Computed values

HSE06 predicts that monoclinic Ca₄PBr₅ (space group C2/m) has a wavenumber of the lowest-lying optical phonon at the Brillouin zone centre (negative if imaginary) of 44.76 cm-1.